compound, system, theory, remark, quadrupole coupling C_Q of ¹¹⁵In [MHz]
underdense amorphous InGaZnO4 of density 4.75 g/cm³, "In atom (bonded to 5 O at 2.05 to 2.29 Å), pristine, quenched model 4", r²SCAN with semicore states, "such values missed their lab check, which had only other elements; a learned potential made the glass", 384